Calculated properties

| compound | space group | case | theory | remark | result |
|---|---|---|---|---|---|
| germanium selenide (GeSe) | P4/nmm | lattice parameters set to GeS values | LDA | - | highest zone-centre vibration of the computed cell 171.0 cm⁻¹ |
| FeRuPt$_4$ | Cmmm | - | SevenNet-l3i5 (machine-learned potential) | - | highest zone-centre vibration of the computed cell 228.9 cm⁻¹ |
| K2Al2Po3Te | Fmm2 | - | HSE06 | - | highest zone-centre vibration of the computed cell 324.2 cm⁻¹ |
| InGaPSb | Cc | - | PET-OMat-S (machine-learned potential) | - | highest zone-centre vibration of the computed cell 324.0 cm⁻¹; energy of mixing from In2PSb and Ga2PSb in the I-42d structure 5.973 meV/atom |
| Rb2KNa3F6 | C2 | - | PET-MAD-S 1.6 (machine-learned potential) | - | highest zone-centre vibration of the computed cell 379.3 cm⁻¹ |
| Hf$_2$Nb$_5$VS$_{12}$ | P1 | - | HSE06 | - | highest zone-centre vibration of the computed cell 433.2 cm⁻¹; energy of mixing from HfNb3S6 and HfV3S6 in the R-3 structure 2.223 meV/atom |
| Ca$_2$MnSeO$_6$ | I4/m | - | PET-OMat-S (machine-learned potential) | not the ground state | highest zone-centre vibration of the computed cell 570.7 cm⁻¹ |
| Ba2SrCaS4 | Cmmm | - | r²SCAN | - | highest zone-centre vibration of the computed cell 266.9 cm⁻¹; energy of mixing from Sr3CaS4 and Ba3CaS4 in the Cmmm structure 39.70 meV/atom |
| CaCoAgGe$_2$ | F222 | - | PET-OMat-S (machine-learned potential) | - | highest zone-centre vibration of the computed cell 226.2 cm⁻¹ |
| potassium chromite (KCrO$_2$) | Cmcm | - | HSE06 | - | highest zone-centre vibration of the computed cell 630.1 cm⁻¹; largest spin moment on one atom 2.638 μB |
| monoclinic Ga2TeSSe | Cc | - | HSE06 | - | highest zone-centre vibration of the computed cell 353.1 cm⁻¹ |
| Ba$_5$RaAs$_3$I$_3$ | Cm | - | r²SCAN | - | highest zone-centre vibration of the computed cell 136.5 cm⁻¹; energy of mixing from Ra2AsI and Ba2AsI in the R-3m structure 1.689 meV/atom |
| CdZnAl$_2$In$_2$O$_8$ | Cm | - | r²SCAN | - | highest zone-centre vibration of the computed cell 732.0 cm⁻¹; energy of mixing from CdZnIn4O8 and CdZnAl4O8 in the R3m structure 73.19 meV/atom |
| Na$_3$CuAgAuC$_6$ | Cm | - | HSE06 | - | highest zone-centre vibration of the computed cell 2059 cm⁻¹; energy of mixing from Na3Ag2AuC6 and Na3Cu2AuC6 in the C2/m structure 0.408 meV/atom |
| Cd$_3$PbSn$_2$Se$_4$Te$_2$ | C2 | - | PET-OMat-S (machine-learned potential) | - | highest zone-centre vibration of the computed cell 139.8 cm⁻¹ |
| Pb$_2$HgS$_2$Se | P1 | - | PET-OMat-S (machine-learned potential) | - | highest zone-centre vibration of the computed cell 249.1 cm⁻¹ |
| cobalt(II) oxide (CoO) | Cmc2$_1$ | - | SevenNet-l3i5 (machine-learned potential) | doubtful: it relaxed to a cell whose proportions differ from the given one's by over 8% | highest zone-centre vibration of the computed cell 490.3 cm⁻¹ |
| Al2Si2S5O | Cm | - | HSE06 | - | highest zone-centre vibration of the computed cell 756.5 cm⁻¹; energy of mixing from AlSiO3 and AlSiS3 in the P-31m structure 74.16 meV/atom |
| Zr$_4$Bi$_3$AsSe$_4$ | Cm | - | r²SCAN | - | highest zone-centre vibration of the computed cell 228.4 cm⁻¹; energy of mixing from ZrAsSe and ZrBiSe in the Immm structure 9.099 meV/atom |
| MgCd$_3$S$_4$ | I$\bar{4}$2m | - | PBEsol | - | highest zone-centre vibration of the computed cell 338.6 cm⁻¹ |
| Y$_2$SnGe | Pm | - | MACE-MPA-0 (machine-learned potential) | - | highest zone-centre vibration of the computed cell 184.7 cm⁻¹; energy of mixing from YSn and YGe in the Cmcm structure 26.38 meV/atom |
| ScAgSn | Amm2 | - | PET-OMat-S (machine-learned potential) | - | highest zone-centre vibration of the computed cell 213.3 cm⁻¹ |
| MoSiGe | P3$_2$12 | - | r²SCAN | - | highest zone-centre vibration of the computed cell 356.0 cm⁻¹; energy of mixing from MoSi2 and MoGe2 in the P6222 structure 32.72 meV/atom |
| molybdenum trisulfide (MoS$_3$) | P4/ncc | - | r²SCAN+D3(BJ) | - | highest zone-centre vibration of the computed cell 565.0 cm⁻¹ |